At the r²SCAN on HSE06 geometries level, the manganese–calcium complex (Mn_Ga–Ca_Ga) in gallium nitride GaN (charge 0, spin 3/2, about Cs symmetry, nucleus: Ga with 4 N at 1.89 to 2.03 Å, 3.3 Å from the atom with the most spin, mean of 2 alike) (remark: the isotropic part lacks core polarization; in a test radical the isotropic part was over 25% off the all-electron value) shows a Fermi contact term for ⁶⁹Ga of 29.3 MHz and a Ga-69 dipolar hyperfine constant A_dip (A∥ = A_iso + 2A_dip) of 1.58 MHz.